Calculated properties

Formula & Functional & Remark & Result \\
\hline
melt-quenched amorphous Si88H12 (2.167 g/cm3) & r2SCAN+rVV10 & a learned potential made the glass & harmonic vibrational heat capacity per unit mass at 100 K 0.305 J/g·K; harmonic vibrational heat capacity per unit mass at 150 K 0.476 J/g·K; harmonic vibrational heat capacity per unit mass at 200 K 0.607 J/g·K; harmonic vibrational heat capacity per unit mass at 250 K 0.699 J/g·K; harmonic vibrational heat capacity per unit mass at 300 K 0.762 J/g·K; harmonic vibrational heat capacity per unit mass at 400 K 0.840 J/g·K \\
melt-quenched amorphous 58.7In2O3·28.6WO3·12.7ZnO & r2SCAN+rVV10 & a learned potential made the glass & harmonic vibrational heat capacity per unit mass at 100 K 0.164 J/g·K; harmonic vibrational heat capacity per unit mass at 150 K 0.233 J/g·K; harmonic vibrational heat capacity per unit mass at 200 K 0.285 J/g·K; harmonic vibrational heat capacity per unit mass at 250 K 0.323 J/g·K; harmonic vibrational heat capacity per unit mass at 300 K 0.351 J/g·K; harmonic vibrational heat capacity per unit mass at 400 K 0.386 J/g·K \\
amorphous Ta74Bi14Ti12 oxide & r2SCAN+rVV10 & a learned potential made the glass & harmonic vibrational heat capacity per unit mass at 100 K 0.132 J/g·K; harmonic vibrational heat capacity per unit mass at 150 K 0.191 J/g·K; harmonic vibrational heat capacity per unit mass at 200 K 0.238 J/g·K; harmonic vibrational heat capacity per unit mass at 250 K 0.273 J/g·K; harmonic vibrational heat capacity per unit mass at 300 K 0.299 J/g·K; harmonic vibrational heat capacity per unit mass at 400 K 0.334 J/g·K \\
melt-quenched amorphous 45.5HfO2·19.8La2O3·34.7SiO2 & r2SCAN+rVV10 & a learned potential made the glass & harmonic vibrational heat capacity per unit mass at 100 K 0.153 J/g·K; harmonic vibrational heat capacity per unit mass at 150 K 0.221 J/g·K; harmonic vibrational heat capacity per unit mass at 200 K 0.273 J/g·K; harmonic vibrational heat capacity per unit mass at 250 K 0.313 J/g·K; harmonic vibrational heat capacity per unit mass at 300 K 0.343 J/g·K; harmonic vibrational heat capacity per unit mass at 400 K 0.384 J/g·K \\
a-Fe62Zr20P18 & DFT (r2SCAN) & a learned potential made the glass & harmonic vibrational heat capacity per unit mass at 500 K 0.413 J/g·K; harmonic vibrational heat capacity per unit mass at 600 K 0.417 J/g·K \\
amorphous Fe57B20P13Co10 & DFT (r2SCAN) & a learned potential made the glass & harmonic vibrational heat capacity per unit mass at 500 K 0.528 J/g·K; harmonic vibrational heat capacity per unit mass at 600 K 0.539 J/g·K \\
melt-quenched amorphous 57.1SiO2·26.4La2O3·16.4Al2O3 & r2SCAN+rVV10 & a learned potential made the glass & harmonic vibrational heat capacity per unit mass at 100 K 0.201 J/g·K; harmonic vibrational heat capacity per unit mass at 150 K 0.297 J/g·K; harmonic vibrational heat capacity per unit mass at 200 K 0.373 J/g·K; harmonic vibrational heat capacity per unit mass at 250 K 0.434 J/g·K; harmonic vibrational heat capacity per unit mass at 300 K 0.482 J/g·K; harmonic vibrational heat capacity per unit mass at 400 K 0.550 J/g·K \\
melt-quenched amorphous Si0.56Zr0.23Sr0.16Mg0.05O0.648N0.761 & r2SCAN+rVV10 & a learned potential made the glass & harmonic vibrational heat capacity per unit mass at 100 K 0.197 J/g·K; harmonic vibrational heat capacity per unit mass at 150 K 0.307 J/g·K; harmonic vibrational heat capacity per unit mass at 200 K 0.400 J/g·K; harmonic vibrational heat capacity per unit mass at 250 K 0.476 J/g·K; harmonic vibrational heat capacity per unit mass at 300 K 0.537 J/g·K; harmonic vibrational heat capacity per unit mass at 400 K 0.626 J/g·K \\
melt-quenched amorphous 36.9ZrO2·30.2HfO2·11.7Y2O3·21.2TiO2 & r2SCAN+rVV10 & a learned potential made the glass & harmonic vibrational heat capacity per unit mass at 100 K 0.158 J/g·K; harmonic vibrational heat capacity per unit mass at 150 K 0.246 J/g·K; harmonic vibrational heat capacity per unit mass at 200 K 0.315 J/g·K; harmonic vibrational heat capacity per unit mass at 250 K 0.365 J/g·K; harmonic vibrational heat capacity per unit mass at 300 K 0.401 J/g·K; harmonic vibrational heat capacity per unit mass at 400 K 0.447 J/g·K \\
melt-quenched amorphous 50HfO2·31ZrO2·19SiO2 & r2SCAN+rVV10 & a learned potential made the glass & harmonic vibrational heat capacity per unit mass at 100 K 0.139 J/g·K; harmonic vibrational heat capacity per unit mass at 150 K 0.214 J/g·K; harmonic vibrational heat capacity per unit mass at 200 K 0.272 J/g·K; harmonic vibrational heat capacity per unit mass at 250 K 0.317 J/g·K; harmonic vibrational heat capacity per unit mass at 300 K 0.350 J/g·K; harmonic vibrational heat capacity per unit mass at 400 K 0.395 J/g·K \\
amorphous Al92Zr8 oxide & r2SCAN+rVV10 & a learned potential made the glass & harmonic vibrational heat capacity per unit mass at 100 K 0.206 J/g·K; harmonic vibrational heat capacity per unit mass at 150 K 0.368 J/g·K; harmonic vibrational heat capacity per unit mass at 200 K 0.513 J/g·K; harmonic vibrational heat capacity per unit mass at 250 K 0.632 J/g·K; harmonic vibrational heat capacity per unit mass at 300 K 0.726 J/g·K; harmonic vibrational heat capacity per unit mass at 400 K 0.855 J/g·K \\
melt-quenched amorphous Ge32Se63S5 & r2SCAN+rVV10 & a learned potential made the glass & harmonic vibrational heat capacity per unit mass at 100 K 0.217 J/g·K; harmonic vibrational heat capacity per unit mass at 150 K 0.265 J/g·K; harmonic vibrational heat capacity per unit mass at 200 K 0.291 J/g·K; harmonic vibrational heat capacity per unit mass at 250 K 0.305 J/g·K; harmonic vibrational heat capacity per unit mass at 300 K 0.313 J/g·K; harmonic vibrational heat capacity per unit mass at 400 K 0.322 J/g·K \\
melt-quenched amorphous 67.5SiO2·25.8B2O3·6.6P2O5 & r2SCAN+rVV10 & a learned potential made the glass & harmonic vibrational heat capacity per unit mass at 500 K 1.04 J/g·K; harmonic vibrational heat capacity per unit mass at 600 K 1.12 J/g·K \\
melt-quenched amorphous 46B2O3·54CaO & r2SCAN+rVV10 & a learned potential made the glass & harmonic vibrational heat capacity per unit mass at 500 K 1.05 J/g·K; harmonic vibrational heat capacity per unit mass at 600 K 1.11 J/g·K \\
melt-quenched amorphous Si86C14 (2.503 g/cm3) & r2SCAN+rVV10 & a learned potential made the glass & harmonic vibrational heat capacity per unit mass at 500 K 0.863 J/g·K; harmonic vibrational heat capacity per unit mass at 600 K 0.892 J/g·K \\
melt-quenched amorphous Hf0.62La0.25Zr0.13O1.12N0.503 & r2SCAN+rVV10 & a learned potential made the glass & harmonic vibrational heat capacity per unit mass at 100 K 0.128 J/g·K; harmonic vibrational heat capacity per unit mass at 150 K 0.184 J/g·K; harmonic vibrational heat capacity per unit mass at 200 K 0.227 J/g·K; harmonic vibrational heat capacity per unit mass at 250 K 0.258 J/g·K; harmonic vibrational heat capacity per unit mass at 300 K 0.280 J/g·K; harmonic vibrational heat capacity per unit mass at 400 K 0.309 J/g·K \\